DFT results

TlTi2SbO6 (R3) by HSE06 → theoretical band gap 3.02 eV
TiCl₃ (titanium(III) chloride) (Pnma, no. 62) by GGA-PBE → largest atomic moment 0.82 μB, magnetisation 0.11 T, size of the spin polarisation at Fermi level 100 %, lead of parallel spins over the best other order 0.0 meV per magnetic atom
Li₂LuCuCl₆ (P-31c, no. 163) by r²SCAN → energy of formation -1.93 eV/atom
Zr₃V₂Si₃C (P6₃/mcm, no. 193) by r²SCAN → volume 14.9 Å³/atom
Ce₂Co₅P₃ (P4mm, no. 99) by r²SCAN → volume 14.4 Å³/atom
YTa3Ru2 (P4/mmm) by r²SCAN → energy of formation -0.34 eV/atom
FeS (ferrous sulfide) (I-4m2, no. 119), double counting: following, kelvin: 600 by PBEsol+DMFT at 600 K, paramagnetic → gap of the paramagnet by DMFT 1.4 eV, paramagnet's largest lasting local moment along one axis by DMFT 3.7 μB, largest instantaneous local moment along one axis by DMFT 3.75 μB; vs measured: FeS (P-62c): band gap = 0.1 eV (p-type)
Cr3Si-type V₃Ni, no spin by r²SCAN → volume 12.4 Å³/atom
Li₂AgAs (P6₃mc, no. 186) by r²SCAN → energy of formation -0.55 eV/atom
Tl₂CuNiCl₆ (Cmcm, no. 63) by r2SCAN+U → net moment 0.00 μB/atom
Na₃Ba₂NbN₄ (C2/c, no. 15) by r2SCANh → net moment 0.00 μB/atom
Cu2Pt3O8 (C2/m) by r²SCAN → energy of formation -0.58 eV/atom
KNiRuF₆ (P1, no. 1) by r²SCAN → net moment 0.11 μB/atom
TlMn₂Cr₂O₈ (Cmcm, no. 63) by r2SCAN+rVV10 → shear modulus 34.2 GPa, Young's modulus 87.2 GPa
KCuMnF₇ (Imma, no. 74) by r2SCAN+U → theoretical least direct gap 1.07 eV
NaVCl₃ (Pnnm, no. 58) by GGA-PBE → net moment 0.00 μB/atom
SrVTcB6 (Imm2) by r²SCAN → density 5.48 g/cm³, energy above competing phases 107 meV/atom, cohesive energy 6.01 eV/atom, states at Fermi level 0.32 per eV per atom
Gd₂Ag₂Cd (P4/mbm, no. 127) by r²SCAN → largest atomic moment 7.22 μB, magnetisation 1.49 T, size of the spin polarisation at Fermi level 0.0 %, lead of parallel spins over the best other order 23 meV per magnetic atom
CoCrVO7 (P1) by r2SCAN+U → theoretical band gap 1.70 eV
Ni₂(PO₄)F (C2/m, no. 12) by r2SCAN+U → volume 11.9 Å³/atom
NaIrPdZn₃ (P-6m2, no. 187) by r²SCAN → volume 16.9 Å³/atom
Ra2LuNbO6 (Fm-3m) by r²SCAN → volume 15.2 Å³/atom
La2RuVO6 (P21/c) by r2SCAN+U (remark: the magnetic order is undecided) → largest atomic moment 1.41 μB, magnetisation 0.00 T, lead of parallel spins over the best other order -68 meV per magnetic atom
Al₃RhO₆ (R3, no. 146) by r2SCAN+rVV10 → net moment 0.00 μB/atom